Simulation summary

We ran r2SCAN on F bound to a monovacancy in Mo (Im-3m) (F adjacent to 5 Mo) (remark: rough, from a coarse k-mesh) and found that its V<sub>rel</sub> is -2.1 Å^3. When the point defect C<sub>i</sub> in Ni<sub>2</sub>Al<sub>3</sub> (P-3m1) is calculated with r2SCAN, the ΔV<sub>rel</sub>, 180-site supercell is 8.1 Å^3, the nearest defect atom–Ni distance is 1.83 Å and the Bader charge on the C point-defect atom is -2.46 e. We ran DD-r²SCAN on N on Ge's site next to interstitial H in diamond-cubic Ge (Fd-3m) (in its lowest form at each charge) and found that its relaxation volume in charge state 0 is -10.4 Å^3, its slope of the defect formation energy versus biaxial strain in the (001) plane (tensile positive) for charge state 0 is 63 meV/%, its strain sensitivity of the defect formation energy under [110] uniaxial tensile stress, signed minimum over orientations (q = 0) is -33 meV/% and its strain derivative of the defect formation energy for uniaxial stress along [110] (tensile strain positive), charge state 0, maximum over defect orientations is 94 meV/%. When interstitial H in C54 TiSi2 (Fddd) (in the lowest form on its migration path) is calculated with r2SCAN (remark: a rival form or path lies close; not checked against measurements), the V<sub>rel</sub> is 2.3 Å^3. We ran r2SCAN on a vacancy of C in rock-salt TaC (Fm-3m) (remark: not checked against measurements) and found that its V<sub>rel</sub> is -1.6 Å^3, its slope of the defect formation energy versus biaxial strain in the (001) plane (tensile positive) is 54 meV/% and its slope of defect formation energy vs. axial tensile strain, uniaxial stress in the [100] direction is 23 meV/%. We ran r2SCAN on the point defect P<sub>i</sub> in ZB InP (ground-state configuration in each charge state) and found that its relaxation volume in charge state 0 is 23.7 Å^3, its biaxial strain coefficient of the defect formation energy ((001) plane, tensile positive), lowest value over all orientations, charge state 0 is -106 meV/%, its largest (most positive or least negative) strain derivative of the formation energy among defect orientations, (001) biaxial tension, q = 0 is -63 meV/%, its strain sensitivity of the defect formation energy under [110] uniaxial tensile stress, signed minimum over orientations (q = 0) is -77 meV/% and its strain derivative of the defect formation energy for uniaxial stress along [110] (tensile strain positive), charge state 0, maximum over defect orientations is 6 meV/%. We ran PBEsol on the F<sub>O</sub>–V<sub>O</sub> center in zircon-type HfSiO<sub>4</sub> (at the lowest point of the migration energy curve) (remark: a rival form or path lies close; not checked against measurements) and found that its relaxation volume in charge state +1 with the Fermi level at the valence band maximum is -3.0 Å^3 and its relaxation volume ΔV<sub>rel</sub> of the +1 charge state, Fermi energy at the conduction band edge is 0.6 Å^3. When the Al<sub>Hf</sub>–N<sub>O</sub> center in HfO<sub>2</sub> (Pca2<sub>1</sub>) (ground-state configuration in each charge state) is calculated with r2SCAN (remark: not checked against measurements), the relaxation volume in charge state +1 with the Fermi level at the valence band maximum is 1.5 Å^3 and the relaxation volume ΔV<sub>rel</sub> of the +1 charge state, Fermi energy at the conduction band edge is 3.3 Å^3.